DFT results

Crystal  Symmetry  Case  Method  Result
Ag₃Na₃O₂I₂  P4̄m2  (001) in-plane biaxial strain of -2%  GGA-PBEsol  strain energy 2.922 meV/atom; average in-plane stress (tensile positive) -1.155 GPa
ordered Ge₀.₂₅Si₀.₇₅  R3m  -  GGA-PBEsol  formation enthalpy 0.0 eV/atom